DFT results

optB88-vdW//r2SCAN+rVV10 run on bare (110) face of tungsten, (cyclopentadienyl)tris(dimethylamido)hafnium adsorbed on a full inhibitor layer of butanethiol (bound by BuSH → C4H9* + S* + ½ H2; 2.7 per nm²), less one molecule per cell,, 1.48 nm² cell (remark: not checked against measurements) finished: molecular E_ads, negative for exothermic adsorption = -1.28 eV
LAK on r2SCAN geometries run on amorphous In-Zn mixed oxide with a molar In-to-Zn ratio of 1:5, In atom (bonded to 5 O; 3.12 Å from the defect) at interstitial H (charge +1; as a hydroxyl; nearest metals Zn at 2.4 Å, Zn at 2.5 Å, Zn at 2.6 Å, Zn at 2.6 Å and Zn at 2.7 Å) (remark: such values missed their lab check, which had only other elements; a learned potential made the glass; includes a lasting rearrangement of the glass) finished: ¹¹⁵In quadrupole coupling C_Q (eQV_zz/h) = -109 MHz
optB88-vdW//rev-vdW-DF2 run on scission of TiCl* into Ti* and Cl* on a TiN(100) surface exposing both N and Ti (remark: this method puts whole depositions too far uphill) finished: surface reaction energy ΔE, each adsorbate in its own cell = 1.01 eV
DD-r2SCAN run on theta-Al2O3 in C2/m, N on O's site, in its lowest form at each charge (remark: not checked against measurements) finished: (0/+) CTL above the VBM = 2.11 eV, pressure coefficient of ε(+1/0) − EV = -8 meV/GPa, pressure coefficient of the energy separation from the (+1/0) level up to the CBM = 53 meV/GPa
LC-ωPBE-D3(BJ)/SMD//B3LYP-D4 run on reaction of Si(OH)2F–OSi(OH)3 (model compound for SiO2) with H3PO4 and the H3O⁺ ion that cleaves the Si–O linkage in water, 3 further explicit waters, etchant at 1 mol/L, its parts already together, associative path (remark: this method missed its lab check) finished: free energy of the pre-reaction complex with respect to the isolated reactants at 25 °C = 1.7 kJ/mol, free energy of the Si–O bond-forming transition state TS1 relative to the isolated reactants at 25 °C = 44.6 kJ/mol, ΔG of the first intermediate (adduct) vs. separated reactants at 25 °C = 30.9 kJ/mol, ΔG(separated reactants → TS2) at 25 °C (H transfer) = 51.0 kJ/mol, Gibbs free energy of the second intermediate (adduct) relative to the separated reactants at 25 °C = 44.4 kJ/mol, ΔG(TS3, Si–O cleavage) vs. separated reactants at 25 °C = 46.6 kJ/mol
ωB97X-D3(BJ) run on gaseous ZnEt(OtBu)⁻, doublet, anion of: (tert-butoxo)(ethyl)zinc (remark: the ion is at best metastable) finished: zero-point vibrational energy = 5.116 eV
PBE0-D3(BJ)//ωB97X-D3(BJ) run on gaseous La(SH), name: (sulfanyl)lanthanum (remark: not checked against measurements; not a one-electron transition, so may not be a spectrum's first strong band) finished: vertical ionization potential = 5.59 eV
r2SCAN+rVV10//rev-vdW-DF2 run on RhAl in Pm-3m, No. 221, (111) slab, outer planes as cut: Al/Rh/Al/Rh at depths of 0.0/0.9/1.7/2.6 Å (remark: not checked against measurements) finished: surface energy per unit area (at mid-range chemical potentials) = 2.53 J/m²
r2SCAN molecular dynamics run on α-cristobalite SiO2(101) with 4.9 OCH3 per nm², recoil ejection of CH3 from the surface, kick along the outward normal to the group CH3 as a whole, which has 1 C-O bond to the surface and whose C lies 1.02 Å below the highest atom, 1.63 nm² cell at 0 K (remark: not checked against measurements; the threshold for a recoil of one of its atoms alone could be quite different) finished: threshold recoil energy = 6.03 eV, Eth(recoil)/E_removal(frozen atoms) = 1.34
HSE06 on r2SCAN geometries run on amorphous-phase InGaZnO4, O atom (bonded to 3 Zn; to 4 Zn without the defect; 1.76 Å from the defect) at interstitial H (charge -1; as a hydroxyl; nearest metals Zn at 2.4 Å, Zn at 2.4 Å, Zn at 2.4 Å, Zn at 2.9 Å and Zn at 3.0 Å) (remark: such values missed their lab check; a learned potential made the glass; metals trap two of the electrons, and in HSE06 such forms are almost never as stable as charge +1; includes a lasting rearrangement of the glass) finished: nuclear quadrupole coupling constant C_Q of ¹⁷O = 3.91 MHz
HSE06 (relaxed in HSE06) + transition-state theory with r2SCAN prefactors run on missing oxygen atom in amorphous Ga-Zn oxide with an Ga-to-Zn atomic ratio of 2:1, 168-atom sample no. 8 (remark: a learned potential made the glass; not checked against measurements; the highest saddle's energy is only estimated; corrected for the glass's own relaxation) finished: log10 of the defect diffusion coefficient in cm²/s for charge state +2 at 100 °C = -21.5, log10 of the defect diffusion coefficient in cm²/s for charge state +2 at 200 °C = -17.4, log10 of the defect diffusion coefficient in cm²/s for charge state +2 at 300 °C = -14.7, log10 of the defect diffusion coefficient in cm²/s for charge state +2 at 400 °C = -12.9
HSE06 on r2SCAN geometries run on amorphous In-Ga mixed oxide with a molar In-to-Ga ratio of 1:5, O atom (bonded to 2 Ga; to 3 Ga without the defect; 2.45 Å from the defect) at interstitial H (charge -1; as H on metal; nearest metals Ga at 1.6 Å, Ga at 2.0 Å, Ga at 2.4 Å, In at 3.1 Å and Ga at 3.2 Å) (remark: such values missed their lab check; a learned potential made the glass; usually not the lowest form at this charge) finished: nuclear quadrupole coupling constant C_Q of ¹⁷O = -6.55 MHz
transition-state theory on rev-vdW-DF2//r2SCAN+rVV10 (no better than guessing on published processes) run on bare W(110) versus amorphous Si3N4 with surface densities of 4.3 nm⁻² NH2 and 4.3 nm⁻² NH, initial uptake of MoCl5 after the inhibitor diethyl disulfide (100 Pa; a layer with a one-molecule gap in each cell wherever it stays), precursor at 10 Pa (remark: this method missed its lab check on sticking probabilities; first steps on ideal surfaces, not a film's selectivity; one patch of a glass that a learned potential made; the limits are for a further step that takes 1 s or no time; the slab has a lower form; this approach missed its lab check on selectivity; uptake on Si3N4 may be too high; uptake on W(110) is rough) finished: lower bound on log10(r_uptake on W(110) / r_uptake on Si3N4) at 550 °C = 0.4, orders of magnitude by which uptake on W(110) is faster than on Si3N4 at 550 °C, upper limit = 1.4
r2SCAN+rVV10//rev-vdW-DF2 run on reaction P2* → 2 P* on Si-terminated C54-TiSi2(111) (remark: not checked against measurements) finished: surface reaction energy ΔE, each adsorbate in its own cell = -0.24 eV
HISS run on an O vacancy near the interface of amorphous Al2O3 on amorphous InGa3Zn2O8, 6.5 Å into the amorphous InGa3Zn2O8 from interface 2, at a site bonded to 1 Ga + 2 In + 1 Zn (remark: one site in one model; a nearby site is lower; a lower state of another sort isn't counted; not converged with the cell's size; a lower structure may be missing; the same calculation in HSE06 missed its lab check) finished: U_eff = E(q+1) + E(q−1) − 2E(q) at q = +1 = -1.60 eV
DD-RSH-CAM run on MgAl2O4 spinel in Fd-3m, No. 227, C_O center (remark: this charge state isn't settled) finished: nearest-neighbour C–O distance, charge state +4 = 1.27 angstrom, C displacement from the ideal lattice site, charge state +4 = 1.56 angstrom, nearest-neighbour C–O distance, charge state +3 = 1.40 angstrom, C displacement from the ideal lattice site, charge state +3 = 1.34 angstrom, nearest-neighbour C–Mg distance, charge state +1 = 2.17 angstrom, C displacement from the ideal lattice site, charge state +1 = 0.24 angstrom
r2SCAN+rVV10 run on adsorbed InCl3 on clean anatase-TiO2(101), coverage 0.86 per nm², intact finished: shortest Cl(adsorbate)-Ti(surface) bond length = 2.68 angstrom, shortest In(adsorbate)-O(surface) bond length = 2.09 angstrom, maximum adsorption-induced In–Cl bond length change = 0.096 angstrom
rev-vdW-DF2 run on elementary step cyclo[CH2CH2CH2CH2CH2CH2CH2CH]* → cyclo[CH2CH2CH2CH2CH2CH2CHCH]* + H* on the Ru(0001) surface (remark: this method missed its lab check) finished: forward barrier Ea,fwd, referenced to the adsorbed reactant = 0.12 eV
rev-vdW-DF2 run on Si0.5Ge0.5(100)-(2×1), with one H on each dimer atom, band of the bend of SiH bonded to three Ge (2 modes per cell) at the reacting site after the step Si-H* + Hf(NMe2)4 → Si-Hf(NMe2)3* + HNMe2, 1.2 nm² cell (remark: one random arrangement of the alloy; the product may have lower forms) finished: intensity-weighted mean harmonic frequency = 577 1/cm
DD-r2SCAN + one-dimensional multiphonon theory with HSE06 coupling run on beta-Si3N4 in P63/m, As on N's site, on the N site with 3 Si neighbours at a mean 1.74 Å, net spin 1 μB at charge +1 and 0 μB at charge 0, in a metastable form at charge +1 (remark: one charge is never the lowest (negative U); from an extrapolated curve; such values missed their lab check badly, and real capture can be far faster) finished: hole trapping cross-section at 300 K, direct multiphonon mechanism, trap charge 0 before capture = 1.7e-16 cm²
r²SCAN run on nitrogen vacancy in an O-rich TiN(001)/a-ZrO2/TiN(001) stack (5.2 additional O per nm²), in the electrode's outer plane at interface 1, at a site bonded to 5 Ti, 8.6×10¹³ per cm² (remark: one site in one model; the defect moves or rebonds away from this site; includes another atom's leaving its site; includes a wider rearrangement of the stack; not checked against measurements) finished: E_form (EF = electrode Fermi level, μ referenced to molecular N2) = -1.03 eV
r2SCAN-D4//ωB97X-D3(BJ) run on the gas-phase dissociation Ta(SiH3)F4 → TaF4 + SiH3 (remark: not checked against measurements) finished: dissociation energy at 0 K = 2.22 eV
rev-vdW-DF2 run on CHCHC(a) → CHC(a) + CH(a) at the Si-terminated TaSi2(10-12) surface (remark: a much lower path may exist) finished: transition-state C–C bond length for the bond being broken = 2.25 angstrom, imaginary frequency of the transition state (magnitude, rigid slab) = 298 1/cm, net atomic Bader charges summed over the adsorbate in the transition state = -3.12 e, zero-point energy correction to the forward activation energy = -0.11 eV
r²SCAN run on O at the asymmetric 61.9° grain boundary (1 -5 5)/(-7 -1 1) (Σ17) in bcc Mo, lowest arrangement found, 1.41 solute atoms per nm² (remark: not checked against measurements; the solute changed the boundary's structure) finished: mean E_seg per solute from the lowest-energy site in bulk Mo, negative if bound = -2.60 eV